Simulation summary

1. substitutional nitrogen (N_O) near the interface in an amorphous SiO$_{2}$-on-InGaZnO$_{4}$ stack, both layers amorphous, 3.0 Å into the amorphous InGaZnO4 from interface 1, at a site bonded to 1 Ga + 1 In + 2 Zn: TASK (remark: one site in one model; a metastable level in HSE06; the glass itself may hold the carrier; includes a wider rearrangement of the stack; not converged with the cell's size; its depth differs with its charge; the same calculation in HSE06 missed its lab check) +2/+1 trap level above the valence band edge of amorphous InGaZnO$_{4}$ 0.44 eV
2. interstitial O near the interface of amorphous HfO2 on amorphous InGaZnO4, 0.7 Å into the amorphous InGaZnO4 from interface 1, bonded to 1 In + 1 O at charge +1, bonded to 1 Ga + 1 In + 1 Zn at charge -2: HISS (remark: one site in one model; the same calculation in HSE06 missed its lab check) +1/0 trap level above the valence band edge of amorphous InGaZnO$_{4}$ 2.00 eV
3. a Ga vacancy with added 3 H near the interface of amorphous Al2O3 on amorphous InGaZnO4, 2.2 Å into the amorphous InGaZnO4 from interface 1: HSE06 hybrid DFT (remark: one site in one model; the glass itself may hold the carrier; includes a wider rearrangement of the stack; an unsure charge correction; this method missed its lab check) +4/+3 trap level above the valence band edge of amorphous InGaZnO$_{4}$ 0.71 eV